Pd5MgCaP2 in P4/mmm, No. 123
functional: r2SCAN
reflectance (450 nm): 57 %
reflectance (550 nm): 62 %
reflectance (633 nm): 67 %
reflectance (650 nm): 67 %